First-principles data

SCAN+rVV10 gives CaPdZnGe (R3m) a computed VBM–CBM gap of 0.00 eV.
When Pb (Fm-3m) is measured, the band gap is 0 eV (a metal, no gap). DFT-HSE06 predicts that cubic Pb (#225) has a computed VBM–CBM gap of 0.00 eV.
vdW-DF2 predicts that tetragonal Cu₃PdPt₂ (#123) has an electronic density of states near the Fermi level (within about 0.2 eV) of 0.795 states/eV per atom.
DFT-PBEsol gives orthorhombic Sc₄CS₃ (#65) an electron-phonon resistivity at 300 K of 22.9 uOhm cm.
DFT-PBEsol gives tetragonal VNi₂AgS₄ (#111) a formation enthalpy of -0.57 eV atom⁻¹.
vdW-DF-C09 gives orthorhombic CuRuLaCa (#38) a minimum optical phonon frequency ω_min at the Γ point (imaginary modes negative) of 87.85 cm-1.
DFT-HSE06 predicts that orthorhombic In₄PNSb₂ (#38) has a bulk modulus B0 of 59 GPa.
DFT (LDA) gives orthorhombic FeZn₅V₂ (#21) an electronic density of states near the Fermi level (within about 0.2 eV) of 0.792 states/eV per atom and a largest single-site spin moment (m_max) of 0.000 μ_B.